- magnesium in place of an iridium atom in amorphous Ir₄₅Ta₅₅, sample mean, one value per site: r²SCAN (remark: this method missed its lab check; a learned potential made the glass; only 1 site gave a value; sites were chosen for an easy hop of the host's atom) Q − Q_self for the vacancy hop, with Ir as the self-diffusing atom (barrier difference less binding) 0.05 eV